{"formula": "CF3COOH precursor or reactant on a dried a-SiO2 film surface with strained, exposed Si and 1.4 free OH/nm²", "case": "coverage 0.69 per nm², reacted: split into C2O2F3 (on Si) and H (on O), 1 O-H bond opened", "xc": "HSE06-D3//r2SCAN+rVV10", "remark": "the same calculation in r2SCAN+rVV10 missed its lab check; one small patch, and a learned potential made the glass; the surface is metastable, as it has a lower form; other products may be lower", "energy change on reactive adsorption of the gas-phase molecule (negative if exothermic) [eV]": -2.30}
{"formula": "HfCp2Me2 adsorbed on Ru(0001), with a quarter layer of O in hcp hollows (2×2)", "case": "coverage 0.99 per nm², reacted: split into HfC11H13 (on O) and CH3 (on Ru), 1 Hf-C bond opened", "xc": "vdW-DF2", "remark": "not checked against measurements; other products may be lower", "energy change on reactive adsorption of the gas-phase molecule (negative if exothermic) [eV]": -1.80}